VWCN (space group R3m), (11-20) surface, 9.1 Å film / DFT-PBEsol / work function: 4.6 eV
TiTaC<sub>2</sub> (10-10) (space group #166), d<sub>slab</sub> = 3.6 Å / DFT (LDA) / work function: 3.8 eV
RuNiSi2 (space group P4/mmm), (110) surface, 6.2 Å film / DFT-PBEsol / work function: 4.8 eV
ScSe, film, in (001) orientation,, film thickness ~8 Å / DFT-PBEsol / work function: 3.0 eV
orthorhombic PtSi (space group Pnma), (010) surface, 7.3 Å film / DFT (LDA) / work function: 5.1 eV [experimental value: PtSi (Pnma): work function = 5.4 eV (approximate mid-value of reported values)]
TiNb (100) (space group #65), d<sub>slab</sub> = 6.5 Å / DFT-PBE / work function: 3.5 eV
TiSSe (space group #186), two-dimensional structure, layer count 4 / PBE+D3(BJ) (remark: doubtful) / work function: 5.5 eV
Co<sub>2</sub>AsSb (010) (space group #8), d<sub>slab</sub> = 16.4 Å / DFT-PBEsol / work function: 4.9 eV